Crystal & Space group & Case & Functional & Remark & Isotropic hyperfine coupling constant of ¹⁷⁷Hf [MHz] & Dipolar ¹⁷⁷Hf hyperfine coupling constant T (A∥ = a$_{iso}$ + 2T) [MHz] \\
\hline
monoclinic hafnium(IV) oxide & P2$_{1}$/c, monoclinic & F$_{O}$–Nb$_{Hf}$ center, charge +1, spin 1/2, on the O site with 3 Hf at a mean 2.08 Å, about C1 symmetry, nucleus: Hf with 7 O at 2.04 to 2.25 Å, 3.37 Å from the atom with the most spin & r2SCAN on HSE06 geometries & hardly checked against measurements for such a metal; the isotropic part lacks core polarization & 18.2 & 0.47 \\